Q: What does r²SCAN give for MgZnHf4In6 (space group C2/m)?
A: The avg. distance from Mg to its 12 NNs is 3.084 Å and the avg. distance from Zn to its 12 NNs is 3.077 Å.